| Compound | Space group | Case | Theory | Result |
|---|---|---|---|---|
| Ta2W3C5 | Amm2 | neutral Ta vacancy, 30-atom cell | r2SCAN meta-GGA | mean radial displacement of the defect's first coordination shell (positive outward) 0.136 Å; maximum displacement of a host atom from its unrelaxed position 0.171 Å |
| Zr<sub>4</sub>NbN<sub>5</sub> | #166 | neutral zirconium vacancy (V<sub>Zr</sub>) (site 1 of 2), 30-atom cell | HSE06 hybrid DFT | density of states N(E) averaged over approximately E<sub>F</sub> ± 0.4 eV 0.265 states/eV per atom |